Calculated properties

| compound | symmetry | case | method | remark | result |
|---|---|---|---|---|---|
| Al3Ti | I4/mmm | Al vacancy, site of multiplicity 2 and symmetry 4/mmm, D022 structure | r2SCAN + dilute-defect thermodynamics with r2SCAN vibrations | this method missed its lab check on diffusion in compounds; uses lower magnetic states in which it wasn't relaxed | log10 of the equilibrium concentration per lattice site at 400 °C (stoichiometric crystal) -17.3; log10 of the equilibrium concentration per lattice site at 400 °C (0.2 at.% excess Al) -19.1; log10 of the equilibrium concentration per lattice site at 400 °C (0.2 at.% excess Ti) -15.5 |
| Ni3 Si1 | Pm-3m, no. 221 | vacancy on the nickel sublattice (V_{Ni}) | RPBE + dilute-defect thermodynamics with r2SCAN vibrations | the same calculation in r2SCAN missed its lab check on diffusion in compounds; uses lower magnetic states in which it wasn't relaxed | log10 of the equilibrium concentration per lattice site at 400 °C (stoichiometric crystal) -9.4; log10 of the equilibrium concentration per lattice site at 400 °C (0.2 at.% excess Ni) -10.6; log10 of the equilibrium concentration per lattice site at 400 °C (0.2 at.% excess Si) -8.3 |
| La1 Si2 | I4_1/amd, no. 141 | vacancy on the silicon sublattice (V_{Si}) | RPBE + dilute-defect thermodynamics with r2SCAN vibrations | the same calculation in r2SCAN missed its lab check on diffusion in compounds | log10 of the equilibrium concentration per lattice site at 400 °C (stoichiometric crystal) -5.5; log10 of the equilibrium concentration per lattice site at 400 °C (0.2 at.% excess La) -2.2; log10 of the equilibrium concentration per lattice site at 400 °C (0.2 at.% excess Si) -7.1 |
| HfSi | Pnma | Si vacancy | RPBE + dilute-defect thermodynamics with r2SCAN vibrations | the same calculation in r2SCAN missed its lab check on diffusion in compounds | log10 of the equilibrium concentration per lattice site at 400 °C (stoichiometric crystal) -14.5; log10 of the equilibrium concentration per lattice site at 400 °C (0.2 at.% excess Hf) -2.4; log10 of the equilibrium concentration per lattice site at 400 °C (0.2 at.% excess Si) -22.9 |
| Rh1 Si1 | Pnma, no. 62 | silicon-on-rhodium antisite defect (Si_{Rh}) | RPBE + dilute-defect thermodynamics with r2SCAN vibrations | not checked against measurements | log10 of the equilibrium concentration per lattice site at 400 °C (stoichiometric crystal) -18.2; log10 of the equilibrium concentration per lattice site at 400 °C (0.2 at.% excess Rh) -36.1; log10 of the equilibrium concentration per lattice site at 400 °C (0.2 at.% excess Si) -2.7 |
| Al3 Pt2 | P-3m1, no. 164 | vacancy on the aluminum sublattice (V_{Al}), site of multiplicity 2 and symmetry 3m. | PBEsol + dilute-defect thermodynamics with r2SCAN vibrations | the same calculation in r2SCAN missed its lab check on diffusion in compounds | log10 of the equilibrium concentration per lattice site at 400 °C (stoichiometric crystal) -16.6; log10 of the equilibrium concentration per lattice site at 400 °C (0.2 at.% excess Al) -20.4; log10 of the equilibrium concentration per lattice site at 400 °C (0.2 at.% excess Pt) -12.4 |
| Cu | Fm-3m, no. 225 | vacancy (V_{Cu}) | PBEsol + dilute-defect thermodynamics with r2SCAN vibrations | the same calculation in r2SCAN missed its lab check on diffusion in compounds, but not in pure metals | log10 of the equilibrium concentration per lattice site at 400 °C -9.0 |
| Al1 Cu1 | C2/m, no. 12 | antisite–interstitial pair (Al_Cu + Cu_i), lowest such form found, cell with β = 125° | PBEsol + dilute-defect thermodynamics with r2SCAN vibrations | not checked against measurements | log10 of the equilibrium concentration per lattice site at 400 °C (stoichiometric crystal) -6.3; log10 of the equilibrium concentration per lattice site at 400 °C (0.2 at.% excess Al) -5.7; log10 of the equilibrium concentration per lattice site at 400 °C (0.2 at.% excess Cu) -6.8 |
| Al3 Ni5 | Cmmm, no. 65 | aluminum-on-nickel antisite defect (Al_{Ni}), site of multiplicity 4 and symmetry ..2/m, with the a axis shorter than b | r2SCAN + dilute-defect thermodynamics with r2SCAN vibrations | not checked against measurements | log10 of the equilibrium concentration per lattice site at 400 °C (stoichiometric crystal) -10.6; log10 of the equilibrium concentration per lattice site at 400 °C (0.2 at.% excess Al) -9.4; log10 of the equilibrium concentration per lattice site at 400 °C (0.2 at.% excess Ni) -11.8 |
| Al1 Cu3 | Pmmn, no. 59 | copper-on-aluminum antisite defect (Cu_{Al}), with the a axis shorter than b | r2SCAN + dilute-defect thermodynamics with r2SCAN vibrations | not checked against measurements | log10 of the equilibrium concentration per lattice site at 400 °C (stoichiometric crystal) -3.0; log10 of the equilibrium concentration per lattice site at 400 °C (0.2 at.% excess Al) -3.4; log10 of the equilibrium concentration per lattice site at 400 °C (0.2 at.% excess Cu) -2.6 |
| Hf1 Si2 | Cmcm, no. 63 | vacancy on the silicon sublattice (V_{Si}), site of multiplicity 4 and symmetry m2m, lowest such form found | RPBE + dilute-defect thermodynamics with r2SCAN vibrations | the same calculation in r2SCAN missed its lab check on diffusion in compounds | log10 of the equilibrium concentration per lattice site at 400 °C (stoichiometric crystal) -4.7; log10 of the equilibrium concentration per lattice site at 400 °C (0.2 at.% excess Hf) -2.2; log10 of the equilibrium concentration per lattice site at 400 °C (0.2 at.% excess Si) -6.0 |
| Al3 Y1 | P6_3/mmc, no. 194 | antisite–interstitial pair (Y_Al + Al_i), lowest such form found | r2SCAN + dilute-defect thermodynamics with r2SCAN vibrations | not checked against measurements | log10 of the equilibrium concentration per lattice site at 400 °C (stoichiometric crystal) -37.0; log10 of the equilibrium concentration per lattice site at 400 °C (0.2 at.% excess Al) -43.8; log10 of the equilibrium concentration per lattice site at 400 °C (0.2 at.% excess Y) -24.2 |
| Al3 Zr1 | I4/mmm, no. 139 | native aluminum interstitial (Al_{i}), Al-Al dumbbell on Al's site, oriented about ⟨001⟩, D023 structure | PBEsol + dilute-defect thermodynamics with r2SCAN vibrations | not checked against measurements | log10 of the equilibrium concentration per lattice site at 400 °C (stoichiometric crystal) -16.6; log10 of the equilibrium concentration per lattice site at 400 °C (0.2 at.% excess Al) -14.0; log10 of the equilibrium concentration per lattice site at 400 °C (0.2 at.% excess Zr) -18.8 |
| Ta2Si | I4/mcm | Ta on Si's site | PBEsol + dilute-defect thermodynamics with r2SCAN vibrations | not checked against measurements | log10 of the equilibrium concentration per lattice site at 400 °C (stoichiometric crystal) -22.4; log10 of the equilibrium concentration per lattice site at 400 °C (0.2 at.% excess Si) -37.2; log10 of the equilibrium concentration per lattice site at 400 °C (0.2 at.% excess Ta) -2.7 |
| Al3 Sc1 | Pm-3m, no. 221 | vacancy on the aluminum sublattice (V_{Al}) | r2SCAN + dilute-defect thermodynamics with r2SCAN vibrations | this method missed its lab check on diffusion in compounds | log10 of the equilibrium concentration per lattice site at 400 °C (stoichiometric crystal) -9.3; log10 of the equilibrium concentration per lattice site at 400 °C (0.2 at.% excess Al) -11.7; log10 of the equilibrium concentration per lattice site at 400 °C (0.2 at.% excess Sc) -7.1 |
| Al3 Pd2 | P-3m1, no. 164 | vacancy on the palladium sublattice (V_{Pd}) | RPBE + dilute-defect thermodynamics with r2SCAN vibrations | the same calculation in r2SCAN missed its lab check on diffusion in compounds | log10 of the equilibrium concentration per lattice site at 400 °C (stoichiometric crystal) -6.7; log10 of the equilibrium concentration per lattice site at 400 °C (0.2 at.% excess Al) -6.2; log10 of the equilibrium concentration per lattice site at 400 °C (0.2 at.% excess Pd) -7.5 |
| Pd2 Si1 | P-62m, no. 189 | native silicon interstitial (Si_{i}), Si-Si dumbbell on Si's site, oriented about ⟨001⟩ | r2SCAN + dilute-defect thermodynamics with r2SCAN vibrations | not checked against measurements; the vibrations may not be converged with the k-points; the crystal distorts easily, so it may depend on the cell; may be far off, as the crystal is nearly unstable; may depend on the cell's size | log10 of the equilibrium concentration per lattice site at 400 °C (stoichiometric crystal) -9.2; log10 of the equilibrium concentration per lattice site at 400 °C (0.2 at.% excess Pd) -15.0; log10 of the equilibrium concentration per lattice site at 400 °C (0.2 at.% excess Si) -2.5 |
| Mo3Si | Pm-3n | Si vacancy | PBEsol + dilute-defect thermodynamics with r2SCAN vibrations | the same calculation in r2SCAN missed its lab check on diffusion in compounds | log10 of the equilibrium concentration per lattice site at 400 °C (stoichiometric crystal) -22.0; log10 of the equilibrium concentration per lattice site at 400 °C (0.2 at.% excess Mo) -15.1; log10 of the equilibrium concentration per lattice site at 400 °C (0.2 at.% excess Si) -28.9 |
| Al2 Pt1 | Fm-3m, no. 225 | platinum-on-aluminum antisite defect (Pt_{Al}) | r2SCAN + dilute-defect thermodynamics with r2SCAN vibrations | not checked against measurements | log10 of the equilibrium concentration per lattice site at 400 °C (stoichiometric crystal) -19.3; log10 of the equilibrium concentration per lattice site at 400 °C (0.2 at.% excess Al) -25.8; log10 of the equilibrium concentration per lattice site at 400 °C (0.2 at.% excess Pt) -16.1 |
| Al2Ca | Fd-3m | Ca on Al's site paired with interstitial Al, lowest such form found | RPBE + dilute-defect thermodynamics with r2SCAN vibrations | not checked against measurements | log10 of the equilibrium concentration per lattice site at 400 °C (stoichiometric crystal) -23.2; log10 of the equilibrium concentration per lattice site at 400 °C (0.2 at.% excess Al) -27.0; log10 of the equilibrium concentration per lattice site at 400 °C (0.2 at.% excess Ca) -18.4 |
| Al2 Ti1 | Cmmm, no. 65 | titanium-on-aluminum antisite defect (Ti_{Al}), site of multiplicity 2 and symmetry mmm, lowest such form found, with the a axis shorter than b | r2SCAN + dilute-defect thermodynamics with r2SCAN vibrations | not checked against measurements; uses lower magnetic states in which it wasn't relaxed | log10 of the equilibrium concentration per lattice site at 400 °C (stoichiometric crystal) -8.5; log10 of the equilibrium concentration per lattice site at 400 °C (0.2 at.% excess Al) -14.3; log10 of the equilibrium concentration per lattice site at 400 °C (0.2 at.% excess Ti) -2.7 |
| Al1 Ir1 | Pm-3m, no. 221 | iridium-on-aluminum antisite defect (Ir_{Al}) | PBEsol + dilute-defect thermodynamics with r2SCAN vibrations | not checked against measurements; pairs of vacancies form at almost no cost in this crystal | log10 of the equilibrium concentration per lattice site at 400 °C (stoichiometric crystal) -16.9; log10 of the equilibrium concentration per lattice site at 400 °C (0.2 at.% excess Al) -18.2; log10 of the equilibrium concentration per lattice site at 400 °C (0.2 at.% excess Ir) -15.5 |
| Al1 Hf1 | Cmcm, no. 63 | native hafnium interstitial (Hf_{i}), in an open site, not as a dumbbell, lowest such form found | PBEsol + dilute-defect thermodynamics with r2SCAN vibrations | not checked against measurements | log10 of the equilibrium concentration per lattice site at 400 °C (stoichiometric crystal) -27.8; log10 of the equilibrium concentration per lattice site at 400 °C (0.2 at.% excess Al) -30.7; log10 of the equilibrium concentration per lattice site at 400 °C (0.2 at.% excess Hf) -25.0 |
| Al3 Li1 | Pm-3m, no. 221 | antisite–interstitial pair (Al_Li + Li_i), lowest such form found | PBEsol + dilute-defect thermodynamics with r2SCAN vibrations | not checked against measurements | log10 of the equilibrium concentration per lattice site at 400 °C (stoichiometric crystal) -14.0; log10 of the equilibrium concentration per lattice site at 400 °C (0.2 at.% excess Al) -14.0; log10 of the equilibrium concentration per lattice site at 400 °C (0.2 at.% excess Li) -14.0 |